formula	space group	case	theory	remark	result
Hf3O3N2	Cm	Nb on Hf's site, site 2a at 0.05 0 0.68, in the growth that favours it most	r²SCAN with HSE06 band edges	-	E_f(q = +1, EF = E_VBM) -1.41 eV; E_f(q = 0, EF = E_VBM) 1.76 eV; E_f(q = -1, EF = E_VBM) 5.25 eV; E_f(q = -2, EF = E_VBM) 9.37 eV; E_f(q = -3, EF = E_VBM) 13.19 eV
ilmenite-type MgGeO3	R-3	interstitial O, in the growth that favours it most	r²SCAN with HSE06 band edges	further charges may be stable	E_f(q = +2, EF = E_VBM) 1.63 eV
tetragonal zircon BiVO4	I41/amd	Bi on V's site, in the growth that favours it most	r²SCAN with HSE06 band edges	-	E_f(q = +1, EF = E_VBM) 2.21 eV; E_f(q = 0, EF = E_VBM) 2.76 eV; E_f(q = -1, EF = E_VBM) 4.68 eV; E_f(q = -2, EF = E_VBM) 6.43 eV
rutile titanium(IV) oxide	P4₂/mnm	interstitial Si (Siᵢ), defect formation energy minimized over growth conditions	r²SCAN with HSE06 band edges	further charges may be stable	E_f(q = +4, EF = E_VBM) -10.85 eV; E_f(q = +3, EF = E_VBM) -7.59 eV